{"formula": "Rh3 Ru1", "sg": "Pm-3m", "xc": "DFT-r2SCAN", "heat of formation [eV/atom]": 0.0}
{"formula": "NbNi2Si3", "sg": "P-4m2", "xc": "DFT-HSE06", "C33 [GPa]": 274.5, "C44 [GPa]": 46.91, "Hill-averaged Poisson ratio": 0.338, "longitudinal wave speed cL in a polycrystal [km s⁻¹]": 6.755, "transverse sound velocity vt of the polycrystalline aggregate [km s⁻¹]": 3.345, "ΘD (elastic) [K]": 463.4}
{"formula": "Ag2 Ge1 Hg1 S2 Se2", "sg": "Fmm2", "xc": "DFT-r2SCAN", "remark": "doubtful: the gap is so narrow that the bands may be inverted", "effective mass of electrons [m₀]": 0.05}
{"formula": "Ba1 Cd1 Mg1 Te3", "sg": "Cmcm", "xc": "PET-MAD-S 1.6 (machine-learned potential)", "cell volume per atom [Å³ per atom]": 33}